crystal, symmetry, system, theory, remark, result
amorphous indium gallium zinc oxide with an atomic ratio of In:Ga:Zn = 1:4:1, -, "O atom (neighbours Ga at 1.86 Å (which has 4 O), Ga at 1.94 Å (5 O), Zn at 2.05 Å (4 O), Zn at 2.17 Å (4 O); 2.48 Å from the defect) at an O vacancy holding one H (charge -1; as H on metal; the missing O was bonded to 3 Ga and 1 Zn; nearest metals Ga at 1.5 Å, Ga at 1.8 Å, Zn at 2.2 Å, Ga at 2.4 Å and Zn at 3.4 Å)", LAK ΔSCF on r²SCAN geometries, "not checked against measurements; a learned potential made the glass; it may ionize in a larger cell; metals trap two of the electrons, and in HSE06 such forms are almost never as stable as charge +1; without the cell's charged background, about 0.2 eV higher per unit of positive charge", ΔEB(O 1s) with respect to the pristine-film O average -0.19 eV
"F-terminated rutile SnO₂(110) (terminal F: 4.7 nm⁻², bridging F: 4.7 nm⁻²)", -, "surface Sn atom (bonded to 5 O, and to O of the adsorbate; 1.9 Å below the adsorbate-free surface's top heavy atom) beside reacted MoO2Cl2 (turned into Cl2FMoO2 (with F from the slab, on F and Sn)), adsorption density 0.78 nm⁻²", PBEsol ΔSCF on r²SCAN+rVV10 geometries, "its lab check passed, but had no case like this; its calibration, in a metal, may not carry over; other products may be lower", "Sn 3d5/2 core ionization energy (relative to the vacuum level of the surface with no adsorbate, calibrated using one experimental peak) 494.12 eV"
Cu, Fm3̄m, "Au solute atom at the (100) surface, (9 1̄ 1) vicinal without reconstruction, Au adatoms on 11.4 Å wide terraces separated by steps running along [011], Au–Au spacing 7.6 Å parallel to the steps", DFT (PBEsol), converged only to about 0.04 eV, work function change relative to the clean surface -0.02 eV
CH₃ adsorbed at Rh(111) with 2.5 nm⁻² of pre-adsorbed Me-amd, -, "1.57 nm² cell, Me-amd: N,N'-dimethylacetamidinate", rev-vdW-DF2, -, net adsorbate charge (Bader partitioning of the electron density) -0.23 e; work-function difference between the surface with and without the adsorbate -0.05 eV; harmonic ν_max of the adsorbate 2795 cm^-1
a-GaZnO (Ga:Zn = 1:5), -, "Zn atom (bonded to 4 O; 3.90 Å from the defect) at interstitial H (charge +1; as a hydroxyl; nearest metals Zn at 2.3 Å, Zn at 2.5 Å, Zn at 2.5 Å, Zn at 2.6 Å and Zn at 2.7 Å)", r2SCAN meta-GGA, such values missed their lab check; a learned potential made the glass, zinc-67 quadrupolar coupling C_Q 23.3 MHz; asymmetry parameter of the nuclear quadrupole interaction 0.89
"fluorinated monoclinic HfO2(001), with 7.6 bridging F per nm², after adsorbing 7.6 HF per nm²", -, "removal of one surface atom as HfF4(g), 1.05 nm² cell", HSE06//r²SCAN+rVV10, "not checked against measurements; a rebuilt layer, which a real surface needn't reach; an upper bound; the starting surface has a lower form", "removal energy at the easiest site found, with any ligands taken from the surface 3.24 eV"
2H-AlN, -, "Ga_Al-Ge_Al pair, charge -1, atom: Ge with 3 N at 2.01 to 2.02 Å, part of the defect", PBEsol ΔSCF on r²SCAN geometries, such values missed their lab check, Ge 2p core-level binding energy shift relative to substitutional Ge on the Al site in charge state +1 -2.49 eV
the reaction Al(CH3CH(CH2)CH3)2I* → Al(CH3CH(CH2)CH3)I* + CH3CH(CH2)CH3* on Al/Cu-terminated η2-CuAl(001) (axes b < c < a), -, -, harmonic transition-state theory on RPBE//rev-vdW-DF2, no saddle was found on the path, "log10 k_fwd (s⁻¹) at 200 °C 12.5; log10 k_fwd (s⁻¹) at 300 °C 12.7; log10 k_fwd (s⁻¹) at 400 °C 12.9; log10 of the reverse rate constant in s⁻¹ at 300 °C, per site at unit coverages 8.6; log10 of the reactive sticking coefficient at 300 °C -3.2"
α-cristobalite SiO2(101) with 4.9 single silanols per nm², -, "band of the wag of SiH2 bonded to Cl and O (one mode per cell) at the reacting site after the step O-SiMe3* + SiH2Cl2 → O-SiH2Cl* + SiMe3Cl (earlier: SiMe3(NMe2) binds at O-H and loses NMe2 as HNMe2), 1.6 nm² cell", r²SCAN+rVV10, such values missed their lab check in r2SCAN+rVV10; the product may have lower forms, wave number (harmonic) 899 cm^-1
gaseous SiMe(OMe)2, -, name: dimethoxo(methyl)silicon, binary-encounter-Bethe (BEB) theory on G0W0 levels//ωB97X-D3(BJ), this method missed its lab check, peak electron-impact total ionization cross section (TICS) 15.9 Å²
4H-SiC, P63mc, "interstitial Mo, 4H polytype, charge +1, spin 1/2, about C3v symmetry, nucleus: C with 4 Si at 1.88 Å, 5.08 Å from the atom with the most spin, mean of 3 alike", r²SCAN on HSE06 geometries, in a test radical the isotropic part was over 25% off the all-electron value, isotropic HFCC for ¹³C 5.53 MHz; ¹³C anisotropic hyperfine parameter b (A∥ = a + 2b) 0.69 MHz
"short-circuited metal-insulator-metal stack (metal: Ir(111), insulator: wurtzite Al₀.₈₆B₀.₁₄N(0001))", -, "8 cation layers, ordered zigzag chains of the minority cation, mismatch taken up by straining the fcc Ir, abrupt interfaces, no domain walls", TASK on r²SCAN+rVV10 geometries, the same calculation in r2SCAN+rVV10 missed its lab check; includes any change in the interface's bonding, change in electron barrier height on polarisation reversal (pointing away from the electrode minus towards it) 0.77 eV